IO2F (Cc)
functional: PBEsol+D3(BJ)
remark: doubtful: this method may have relaxed the cell to another structure than the given one
volume per atom: 14 Å³ per atom